Computed values

vdW-DF-C09 predicts that C substituting for N in Ge3N4 in I-43d (3.12% C) has a net spin moment of the cell of 1 μB and a largest spin moment on one atom of 0.634 μB. PBE+U predicts that Fe substituting for Ti in cubic SrTiO3 in Pm-3m (1 in 8) has a net spin moment of the cell of 4 μB and a largest spin moment on one atom of 3.745 μB. GGA-PBEsol predicts that Al_Si in ZnCdGeSiO6 in R3, rhombohedral (site fraction 1/4) has a net spin moment of the cell of 1 μB and a largest spin moment on one atom of 0.075 μB. GGA-PBEsol predicts that a neutral S-on-C antisite in Al2CS in R3m (28-atom cell) has a net spin moment of the cell of 0.050 μB and a largest spin moment on one atom of 0.001 μB. AM05 gives Sb_Se in Li4PbSe2I2 in P4/mmm, tetragonal (25% Sb substitution) a net spin moment of the cell of 1 μB and a largest spin moment on one atom of 0.223 μB. DFT-LDA gives C_N (site 1 of 2) in β-Sn3N4 (12.5% C substitution) (remark: doubtful) a net spin moment of the cell of 0.140 μB and a largest spin moment on one atom of 0.123 μB. GGA-PBEsol predicts that B_C in LiC in Immm, orthorhombic (site fraction 1/16) has a net spin moment of the cell of 1 μB and a largest spin moment on one atom of 0.340 μB. GGA-PBEsol predicts that P_C (site 1 of 3) in moissanite-6H (SiC) (site fraction 1/24) (remark: doubtful) has a net spin moment of the cell of 0.375 μB and a largest spin moment on one atom of 0.014 μB. SCAN predicts that Pb_Al (site 4 of 4) in GaAl2N3 in Cm, monoclinic (site fraction 1/12) has a net spin moment of the cell of 1 μB and a largest spin moment on one atom of 0.190 μB. GGA-PBE gives Ga_Si in MgSiO3 in R32, rhombohedral (site fraction 1/8) a net spin moment of the cell of 0.999 μB and a largest spin moment on one atom of 0.116 μB. GGA-PBE gives neutral H_i in rutile-type VF2 ((001)-oriented, in-plane biaxial strain of +0.5%, supercell size 24 atoms) a net spin moment of the cell of 23 μB and a largest spin moment on one atom of 3.066 μB. GGA-PBEsol gives In_Sn (site 2 of 2) in PbSn2O3 in P4/nmm, tetragonal (site fraction 1/8) (remark: doubtful) a net spin moment of the cell of 0.355 μB and a largest spin moment on one atom of 0.108 μB. GGA-PBEsol gives Mg_Li (site 1 of 2) in beta-Li3PO4 (site fraction 1/12) a net spin moment of the cell of 0.969 μB and a largest spin moment on one atom of 0.097 μB. DFT-LDA predicts that Hf_Ta in M'-YTaO4 (site fraction 1/4) has a net spin moment of the cell of 0.934 μB and a largest spin moment on one atom of 0.176 μB. GGA-PBEsol predicts that Sb substituting for Pt in Cs2PtH6 in Fm-3m (1 in 4) (remark: doubtful) has a net spin moment of the cell of 0.484 μB and a largest spin moment on one atom of 0.075 μB. GGA-PBEsol gives Sb substituting for S in Zn2SSe in R3m (1 in 7) a net spin moment of the cell of 0.986 μB and a largest spin moment on one atom of 0.200 μB.